First-principles data

## SiH(NMe2)3 adsorbed on amorphous SiO2 with 4.1 OH per nm², intact molecule, surface coverage 0.69 nm^-2
r²SCAN+rVV10 results
remark: one small patch, and a learned potential made the glass; the surface is metastable, as it has a lower form
O-H(surf)···N hydrogen bond length (shortest, H···N): 1.69 angstrom
largest-magnitude change in Si-N bond length on adsorption (signed): 0.033 angstrom
largest-magnitude change in C-N bond length on adsorption (signed): 0.020 angstrom
largest-magnitude change in Si-H bond length on adsorption (signed): -0.010 angstrom